DFT results

## 4H-SiC, Sc(Si)-Ti(Si) associate, 4H polytype, charge 0, spin 1/2, on the quasi-cubic site of Si and the quasi-cubic site of Si, about C1 symmetry, nucleus: C with 3 Si at 1.86 to 1.88 Å and 1 Sc at 2.17 Å, with the most spin
HSE results
A(¹³C) principal value (smallest in magnitude): 6.75 MHz
¹³C hyperfine tensor eigenvalue with the second-largest absolute value: 6.83 MHz
A(¹³C) principal value (largest in magnitude): 169 MHz
core-polarization contribution to the ¹³C isotropic hyperfine coupling constant: -62.3 MHz

## C in Fd-3m, cubic, Ag(C), charge +2, spin 1/2, about C3v symmetry, nucleus: C with 4 C at 1.53 to 1.56 Å, 2.55 Å from the atom with the most spin, mean of 6 alike
HSE results
A(¹³C) principal value (smallest in magnitude): 4.07 MHz
¹³C hyperfine tensor eigenvalue with the second-largest absolute value: 4.57 MHz
A(¹³C) principal value (largest in magnitude): 8.37 MHz
core-polarization contribution to the ¹³C isotropic hyperfine coupling constant: -1.17 MHz